Calculated properties

Within ωB97M-V/C-PCM//B3LYP-D4, the aqueous reaction H2O + Si(OH)3(OSi(OH)(OSi(OH)3)2) → Si(OH)4 + Si(OH)3(OSi(OH)2(OSi(OH)3)) (undissociated molecules at 1 mol/L in pure water, no explicit solvent) (remark: checked against only a few measurements) is found to have a reaction free energy at 25 °C of 18.9 kJ/mol.
the aqueous reaction HBr + Ga(OH)2(NH2)(H2O) → NH3 + GaBr(OH)2(H2O) (undissociated molecules at 1 mol/L in pure water, no explicit solvent) was studied in ωB97M-V/C-PCM//B3LYP-D4 (remark: checked against only a few measurements), where its reaction free energy at 25 °C equals -31.9 kJ/mol.
Within ωB97M-V/SMD//B3LYP-D4, the aqueous-phase reaction between HF and SiF(OH)2(OSiF3) forming SiF4 and SiF(OH)3 (undissociated molecules at 1 mol/L in pure water, no explicit solvent) (remark: checked against only a few measurements; the continuum hydrates HF too weakly) is found to have a reaction free energy at 25 °C of -16.0 kJ/mol and an electronic energy of reaction of -7.9 kJ/mol.
Within LC-ωPBE-D3(BJ)/SMD//B3LYP-D4, the aqueous reaction H2O + Si(OH)3(OHfF3) → Si(OH)4 + HfF3(OH) (undissociated molecules at 1 mol/L in pure water, no explicit solvent) (remark: checked against only a few measurements) is found to have a reaction free energy at 25 °C of 6.4 kJ/mol.
Within PBE0-D3(BJ)/SMD//B3LYP-D4, the aqueous reaction H3PO4 + Zn(OH)(OSn(OH)3)(H2O)2 → Sn(OH)3(OP(O)(OH)2) + Zn(OH)2(H2O)2 (undissociated molecules at 1 mol/L in pure water, no explicit solvent) (remark: checked against only a few measurements) is found to have a reaction free energy at 25 °C of -3.6 kJ/mol.
the solution-phase process H2O + [PH(O)2F]⁻ → HF + [PH(O)2(OH)]⁻ (solvent: water) (undissociated molecules at 1 mol/L in pure water, no explicit solvent) was studied in DLPNO-CCSD(T)/CBS//B3LYP-D4 plus ωB97M-V/SMD solvation (remark: checked against only a few measurements; the continuum hydrates HF too weakly), where its reaction free energy at 25 °C equals 28.1 kJ/mol.
the reaction producing In(OH)2(NH2)(H2O) plus InF(OH)2(H2O) from In(OH)2(NHIn(OH)2(H2O))(H2O) and HF in aqueous medium (undissociated molecules at 1 mol/L in pure water, no explicit solvent) was studied in ωB97M-V/SMD//B3LYP-D4 (remark: checked against only a few measurements; the continuum hydrates HF too weakly), where its reaction free energy at 25 °C equals -48.1 kJ/mol and its electronic energy of reaction equals -21.3 kJ/mol.
Within ωB97M-V/SMD//B3LYP-D4, the aqueous reaction H2O + Sn(OH)3(OSnF(OH)2) → SnF(OH)3 + Sn(OH)4 (undissociated molecules at 1 mol/L in pure water, no explicit solvent) (remark: checked against only a few measurements) is found to have a reaction free energy at 25 °C of -7.9 kJ/mol and an electronic energy of reaction of 19.7 kJ/mol.
Within r²SCAN-D4/SMD//B3LYP-D4, the solution-phase reaction Si(OH)3(OGa(OH)2(H2O)) + H3PO4 = Si(OH)3(OP(O)(OH)2) + Ga(OH)3(H2O) (as written, in water) (undissociated molecules at 1 mol/L in pure water, no explicit solvent) (remark: checked against only a few measurements) is found to have a reaction free energy at 25 °C of 20.3 kJ/mol.
Within DLPNO-CCSD(T)/CBS//B3LYP-D4 plus ωB97M-V/SMD solvation, the aqueous reaction H2O2 + H16Si10 (SMILES [SiH2]1[SiH]2[SiH2][SiH]3[SiH2][SiH]1[SiH2][SiH]([SiH2]2)[SiH2]3) → H2O + H16OSi10 (SMILES O1[SiH2][SiH]2[SiH2][SiH]3[SiH2][SiH]1[SiH2][SiH]([SiH2]2)[SiH2]3) (undissociated molecules at 1 mol/L in pure water, no explicit solvent) (remark: checked against only a few measurements) is found to have a reaction free energy at 25 °C of -468.3 kJ/mol.
the reaction producing YF(OH)2(H2O) plus Y(OH)3(H2O) from Y(OH)2(OYF(OH)(H2O))(H2O) and H2O in aqueous medium (undissociated molecules at 1 mol/L in pure water, no explicit solvent) was studied in LC-ωPBE-D3(BJ)/SMD//B3LYP-D4 (remark: checked against only a few measurements), where its reaction free energy at 25 °C equals 43.6 kJ/mol.
Within ωB97M-V/C-PCM//B3LYP-D4, the aqueous-phase reaction between CH3C(O)OOH and SiF3(CH3) forming CH3COOH and SiF3(OCH3) (undissociated molecules at 1 mol/L in pure water, no explicit solvent) (remark: checked against only a few measurements) is found to have a reaction free energy at 25 °C of -311.0 kJ/mol.
the aqueous-phase reaction of Si(OH)2(NH2)(OSiH3) with H3PO4 to form Si(OH)2(NH2)(OP(O)(OH)2) and SiH3(OH) (undissociated molecules at 1 mol/L in pure water, no explicit solvent) was studied in DLPNO-CCSD(T)/CBS//B3LYP-D4 plus ωB97M-V/SMD solvation (remark: checked against only a few measurements), where its reaction free energy at 25 °C equals 0.9 kJ/mol.
Within DLPNO-CCSD(T)/CBS//B3LYP-D4 plus ωB97M-V/SMD solvation, the reaction H2O + Si(OH)3(CH2Si(OH)3) → Si(OH)3(CH3) + Si(OH)4 in aqueous solution (undissociated molecules at 1 mol/L in pure water, no explicit solvent) (remark: checked against only a few measurements) is found to have a reaction free energy at 25 °C of -94.3 kJ/mol.
Within PBE0-D3(BJ)/SMD//B3LYP-D4, the solution-phase reaction Si(OH)3(OAl(OH)2(H2O)) + H3PO4 = Si(OH)3(OP(O)(OH)2) + Al(OH)3(H2O) (as written, in water) (undissociated molecules at 1 mol/L in pure water, no explicit solvent) (remark: checked against only a few measurements) is found to have a reaction free energy at 25 °C of 25.3 kJ/mol.
the aqueous-phase reaction between CH3C(O)OOH and SiHF(GeH3)2 forming CH3COOH and SiHF(GeH3)(OGeH3) (undissociated molecules at 1 mol/L in pure water, no explicit solvent) was studied in ωB97M-V/SMD//B3LYP-D4 (remark: checked against only a few measurements), where its reaction free energy at 25 °C equals -460.3 kJ/mol and its electronic energy of reaction equals -467.4 kJ/mol.
the aqueous-phase reaction between HCl and Ge(OH)4 forming H2O and GeCl(OH)3 (undissociated molecules at 1 mol/L in pure water, no explicit solvent) was studied in PBE0-D3(BJ)/SMD//B3LYP-D4 (remark: checked against only a few measurements), where its reaction free energy at 25 °C equals -31.4 kJ/mol.
the aqueous reaction CH3C(O)OOH + H14F2Si10 (SMILES F[Si]1(F)[SiH]2[SiH2][SiH]3[SiH2][SiH]([SiH2]2)[SiH2][SiH]1[SiH2]3) → CH3COOH + H14F2OSi10 (SMILES F[Si]1(F)O[SiH]2[SiH2][SiH]3[SiH2][SiH]([SiH2]2)[SiH2][SiH]1[SiH2]3) (undissociated molecules at 1 mol/L in pure water, no explicit solvent) was studied in LC-ωPBE-D3(BJ)/SMD//B3LYP-D4 (remark: checked against only a few measurements), where its reaction free energy at 25 °C equals -512.7 kJ/mol.
the aqueous-phase reaction between HF and Ga(OH)2(SbH2)(H2O) forming GaF(OH)2(H2O) and SbH3 (undissociated molecules at 1 mol/L in pure water, no explicit solvent) was studied in DLPNO-CCSD(T)/CBS//B3LYP-D4 plus ωB97M-V/SMD solvation (remark: checked against only a few measurements; the continuum hydrates HF too weakly), where its reaction free energy at 25 °C equals -35.7 kJ/mol.
the aqueous-phase reaction between SiHF2(SiH3) and H2O forming SiF2(OH)(SiH3) and H2 (undissociated molecules at 1 mol/L in pure water, no explicit solvent) was studied in PBE0-D3(BJ)/SMD//B3LYP-D4 (remark: checked against only a few measurements), where its reaction free energy at 25 °C equals -89.7 kJ/mol.
Within PBE0-D3(BJ)/SMD//B3LYP-D4, the aqueous-phase reaction of SiF2(OSiH3)2 with H3PO4 to form SiF2(OSiH3)(OP(O)(OH)2) and SiH3(OH) (undissociated molecules at 1 mol/L in pure water, no explicit solvent) (remark: checked against only a few measurements) is found to have a reaction free energy at 25 °C of 22.9 kJ/mol.
the aqueous reaction HF + GeH2(GeH3)2 → GeHF(GeH3)2 + H2 (undissociated molecules at 1 mol/L in pure water, no explicit solvent) was studied in PBE0-D3(BJ)/SMD//B3LYP-D4 (remark: checked against only a few measurements; the continuum hydrates HF too weakly), where its reaction free energy at 25 °C equals -18.7 kJ/mol.
Within ωB97M-V/SMD//B3LYP-D4, the aqueous-phase reaction between NH2OH and SiF(OH)2(OSiH3) forming SiF(OH)2(ONH2) and SiH3(OH) (undissociated molecules at 1 mol/L in pure water, no explicit solvent) (remark: checked against only a few measurements) is found to have a reaction free energy at 25 °C of 19.0 kJ/mol and an electronic energy of reaction of 20.4 kJ/mol.
the aqueous-phase reaction between H2O and Si(GeH3)(SiH3)2(SiH2OH) forming SiH2(OH)2 and SiH(GeH3)(SiH3)2 (undissociated molecules at 1 mol/L in pure water, no explicit solvent) was studied in ωB97M-V/SMD//B3LYP-D4 (remark: checked against only a few measurements), where its reaction free energy at 25 °C equals -103.5 kJ/mol and its electronic energy of reaction equals -84.2 kJ/mol.